DFT results

TaZn3 (P4/mmm)
functional: PBEsol
unit cell dimension a: 2.848 Å
lattice parameter c: 7.176 Å

Ta4Ga2C (Pbam), (100) surface, 10.8 Å film
functional: PBEsol
surface energy per unit area: 2.7 J m⁻²

ordered Cd0.25Hg0.25Zn0.5Se (Pmm2), In atom occupying a Hg lattice site, 1 out of 4
functional: r2SCAN
ΔE_sub: 0.0 eV

Y2BiPS2 (P-4m2)
functional: LDA
remark: doubtful: it includes the strain energy of another functional's geometry
formation energy referenced to the P4/nmm phases of YBiS and YPS: -32.53 meV atom⁻¹

Mg2Pb3Se3S2 (Imm2)
functional: HSE06
theoretical band gap: 1.2 eV

YGa2ScN4 (Pmm2)
functional: HSE06
median optical transition energy E_med: 7.317 eV

Ti2Pt2In(100) surface (P4/mbm), 7.4 Å thick film
functional: r2SCAN+SOC
work function Φ: 4.2 eV

Zr6MnBi2 (P-62m)
functional: PET-OMat-S (machine-learned potential)
V/N: 22 Å3/atom

Sr2AgZn (Amm2), (010) surface, 9.1 Å film
functional: r2SCAN
surface energy per unit area: 0.6 J m⁻²

ScAl3C3 (P63/mmc), Pb atom occupying a Sc lattice site, 1 out of 6
functional: rSCAN
theoretical maximum gap around the Fermi energy: 0.239 eV
theoretical energy gap between occupied and unoccupied states: 0.000 eV

Nb2Ru2Au (P4/mbm), Cu atom occupying an Au lattice site, 1 out of 6
functional: SevenNet-0 (machine-learned potential)
ΔE_sub: 0.8 eV

ordered Ba2SrAl0.5Ga0.5O (I4/mmm)
functional: SevenNet-l3i5 (machine-learned potential)
E_form: -1.1 eV/atom